First-principles data

1. Ba3MgNb2O9 in P-3m1, (01-12) surface: DFT-r2SCAN surface energy 0.94 J/m2
2. orthorhombic MnFe(012) surface in No. 51: DFT-r2SCAN (remark: perhaps lowered by a distortion) surface energy 1.75 J/m2